Computed values

| Crystal | Space group | Theory | Result |
|---|---|---|---|
| monoclinic Sc₂RuGa₂ | C2/m | r²SCAN | Ga 4p electron count per atom (filled states) 2.4; band center ε_4p − EF of occupied Ga states -2.56 eV |
| tetragonal Na₂BeGeTe₄ | I4̄ | r2SCAN+rVV10 | Ge 4s electron count per atom (filled states) 1.4; occupied Ge 4s band centre relative to the VBM -9.15 eV; Ge 4p electron count per atom (filled states) 2.5; Te 5s electron count per atom (filled states) 1.7; occupied Te 5s band centre relative to the VBM -10.67 eV; Te 5p electron count per atom (filled states) 4.5 |
| tetragonal V₄MoRh₅ | P4/mmm | r²SCAN | V 3d electron count per atom (filled states) 3.8; band center ε_3d − EF of occupied V states -2.06 eV; Mo 4d electron count per atom (filled states) 5.2; band center ε_4d − EF of occupied Mo states -2.79 eV; Rh 4d electron count per atom (filled states) 8.2; band center ε_4d − EF of occupied Rh states -3.25 eV |
| V2Rh9Zn | P4/mmm | r²SCAN | V 3d electron count per atom (filled states) 3.7; band center ε_3d − EF of occupied V states -2.38 eV; Rh 4d electron count per atom (filled states) 8.2; band center ε_4d − EF of occupied Rh states -2.97 eV; Zn 3d electron count per atom (filled states) 10; band center ε_3d − EF of occupied Zn states -7.06 eV |
| tetragonal TiCrPd₁₄ | P4/mmm | r²SCAN | Ti 3d electron count per atom (filled states) 2.6; band center ε_3d − EF of occupied Ti states -2.66 eV; Cr 3d electron count per atom (filled states) 4.8; band center ε_3d − EF of occupied Cr states -1.82 eV; Pd 4d electron count per atom (filled states) 9.3; band center ε_4d − EF of occupied Pd states -2.69 eV |
| tetragonal Mg₂Cu₂AgZn₅ | P4/mbm | r²SCAN | Cu 3d electron count per atom (filled states) 9.8; band center ε_3d − EF of occupied Cu states -3.67 eV; Ag 4d electron count per atom (filled states) 9.9; band center ε_4d − EF of occupied Ag states -5.34 eV; Zn 3d electron count per atom (filled states) 10; band center ε_3d − EF of occupied Zn states -7.75 eV |
| Hf2Ni | I4/mcm | r²SCAN | Hf 5d electron count per atom (filled states) 3.1; band center ε_5d − EF of occupied Hf states -1.76 eV; Ni 3d electron count per atom (filled states) 8.8; band center ε_3d − EF of occupied Ni states -2.45 eV |
| triclinic ZnInF₅·7H₂O | P1̄ | r2SCAN+rVV10 | O 2p electron count per atom (filled states) 5.1; occupied O 2p band centre relative to the VBM -3.49 eV; H 1s electron count per atom (filled states) 0.3; occupied H 1s band centre relative to the VBM -6.52 eV; F 2p electron count per atom (filled states) 5.6; occupied F 2p band centre relative to the VBM -2.47 eV |